First-principles data

Pb in Fm3̄m, no. 225, cleavage fracture on (110) planes, fracture between adjacent planes of atoms initially 1.77 Å apart by DFT (r2SCAN) (remark: not checked against measurements) -> Griffith work of fracture after relaxation in a 1×1 in-plane cell (both fracture surfaces together) 0.684 J/m^2, unrelaxed cleavage energy (total for both faces) 0.883 J/m^2, critical cleavage stress σc for rigid separation 4.16 GPa, opening displacement at peak traction 0.8 Å, unrelaxed cleavage energy per broken bond 0.16 eV
gas-phase abstraction from the aluminum complex Al(N(CH₃)₂)3 by Br, yielding Al(CH₃NCH₂)(N(CH₃)₂)2 and HBr by collision-limit rate theory on r²SCAN-D4//ωB97X-D3(BJ) (remark: no saddle was found, and the real rate may be far lower; the pair may be trapped as a complex) -> upper bound on log10(k∞/cm³ molecule⁻¹ s⁻¹) at 100 °C -9.5, upper bound on log10(k∞/cm³ molecule⁻¹ s⁻¹) at 200 °C -9.5, upper bound on log10(k∞/cm³ molecule⁻¹ s⁻¹) at 300 °C -9.4, upper bound on log10(k∞/cm³ molecule⁻¹ s⁻¹) at 400 °C -9.4
alpha-GaN, Ga vacancy defect paired with B at the Ga position (Vac_Ga–B_Ga), charge -2, C1 symmetry, local vibrational mode: the 4th highest of 5 found about its light atoms, in a phonon gap by DFT (r2SCAN) (remark: the defect has a further local mode, which wasn't calculated) -> mode kinetic energy fraction on the defect B 0.23, squared amplitude of the normalised mass-weighted eigenvector on one N atom at a distance of 1.59 Å from the defect B 0.22, squared amplitude of the normalised mass-weighted eigenvector on one N atom at a distance of 1.67 Å from the defect B 0.14, squared amplitude of the normalised mass-weighted eigenvector on one N atom at a distance of 1.65 Å from the defect B 0.11, squared amplitude of the normalised mass-weighted eigenvector on one N atom at a distance of 1.66 Å from the defect B 0.10, angle between the c axis and the displacement of the defect B atom 39 degrees
gaseous InCl2(NMe3), name: dichloro(trimethylamine)indium by binary-encounter-Bethe (BEB) theory on G0W0 levels//ωB97X-D3(BJ) (remark: not checked against measurements) -> σ_ion (total, electron impact, 8 eV) 0.00912 Å², σ_ion (total, electron impact, 10 eV) 0.284 Å², σ_ion (total, electron impact, 12 eV) 1.28 Å², σ_ion (total, electron impact, 15 eV) 3.93 Å², σ_ion (total, electron impact, 20 eV) 8.89 Å², σ_ion (total, electron impact, 30 eV) 15.9 Å²